DFT results

Compound  Space group  System  Theory  Remark  Result
AsBa2NZn(010) surface  #11  4.1 Å thick film  PET-MAD-S 1.6 (machine-learned potential)  -  γ_surf 0.54 J m-2
YGe  I41/amd  -  PET-MAD-S 1.6 (machine-learned potential)  -  formation energy from the elements -0.98 eV/atom
Co3Fe3Ni9Pd  #6  Au_Co defect (next to 1 Co, 2 Fe, 7 Ni and 2 Pd), 1 out of 6  r²SCAN+rVV10  doubtful: it includes the strain energy of another functional's geometry  energy of substitution 0.47 eV
ZrI2 (zirconium diiodide)  -  isolated sheet  PBEsol  -  ionization potential (IP) 4.11 eV
CdBr2 (cadmium bromide)  #186  isolated sheet, 1-layer-thick film  r²SCAN+D4  -  ionization potential (IP) 7.64 eV
SnGe3  P2/m  (100) surface, 6.8 Å film, hydrogen-capped  PET-OMat-S (machine-learned potential)  doubtful: a label or description may not fit the structure that was computed  surface energy γ relative to the bulk crystal and gas-phase H2 0.231 J m-2
C4HfMoTa2  #119  neutral Va_Hf defect, supercell size: 32 atoms, reference: pure elements  HSE06  doubtful: it includes the strain energy of another functional's geometry  formation energy E_f 4.93 eV
Ge2Bi2Se5  P-3m1  sheet, 2 layers  rSCAN  -  ionization potential (IP) 5.52 eV